{"formula": "CuPt-ordered GaP0.5As0.5 (11-20) surface", "case": "3.9-Å-thick slab", "xc": "HSE06@PBE", "VBM depth below vacuum [eV]": 5.78}
{"formula": "Ga2NAs (11-20) surface", "sg": "P3m1, no. 156", "case": "7.3-Å-thick slab", "xc": "DFT-PBE", "VBM depth below vacuum [eV]": 4.98}
{"formula": "InTe", "sg": "R3m", "case": "sheet, 1 layer", "xc": "DFT-PBE", "VBM depth below vacuum [eV]": 5.46}
{"formula": "GaAlNAs (11-20) surface", "sg": "P3m1, no. 156", "case": "3.6-Å-thick slab", "xc": "DFT (LDA)", "VBM depth below vacuum [eV]": 5.44}
{"formula": "AlSc2N3 (001) surface", "sg": "I4/mmm, no. 139", "case": "13.1-Å-thick slab", "xc": "DFT-PBE", "VBM depth below vacuum [eV]": 3.10}
{"formula": "Ge2SiN4 (010) surface", "sg": "P21/m, no. 11", "case": "4.5-Å-thick slab", "xc": "vdW-DF-C09", "VBM depth below vacuum [eV]": 5.99}
{"formula": "TiGe2O6", "sg": "C2", "case": "(001) surface, 11.7 Å film", "xc": "revTPSS", "VBM depth below vacuum [eV]": 8.28}
{"formula": "zinc blende CdSe (110) surface", "case": "12.9-Å-thick slab", "xc": "DFT-PBEsol", "VBM depth below vacuum [eV]": 5.67, "measured": "CdSe (phase not stated): ionisation energy 6.62 eV (single crystal, (110) face, 1x1 surface)"}
{"formula": "ordered AlP0.5As0.5 (11-20) surface", "sg": "P3m1, no. 156", "case": "5.9-Å-thick slab", "xc": "DFT-PBEsol", "VBM depth below vacuum [eV]": 5.58}
{"formula": "ZnWO4 (001) surface", "sg": "P2/c, no. 13", "case": "5.0-Å-thick slab", "xc": "DFT-PBEsol", "VBM depth below vacuum [eV]": 7.67}
{"formula": "Cu2SO4", "sg": "Fddd, no. 70", "case": "2D slab, thickness of 3 layers", "xc": "r2SCAN+D4", "VBM depth below vacuum [eV]": 5.15}
{"formula": "Th2CeO6 (001) surface", "sg": "Immm, no. 71", "case": "11.7-Å-thick slab", "xc": "DFT-r2SCAN", "VBM depth below vacuum [eV]": 4.65}